According to HISS, a regular indium–oxygen bond near the interface of amorphous SiO2 deposited on amorphous InGaZnO4 (model 2) (0.4 Å into the amorphous SiO2 from interface 1, total charge 0, reaction: among the atoms of In-O + HCl, a step that breaks In-O, In-O and In-O and forms In-O, In-O, In-Cl and Zn-O) (remark: one path at one site in one model; a more direct path may be much lower; an end point may not be fully relaxed; may include a change elsewhere in the stack; more than one step, with one saddle converged; not checked against measurements) has an energy of the transition state relative to the neutral site alone and HCl in the gas of 1.63 eV.